First-principles data

* C6H12O4S (P21): HSE06 theoretical least direct gap 5.57 eV, theoretical band gap with spin-orbit coupling 5.31 eV
* Co(IO$_3$)$_2$·4H$_2$O (P2$_1$/c): HSE06 theoretical least direct gap 4.29 eV, theoretical band gap with spin-orbit coupling 4.19 eV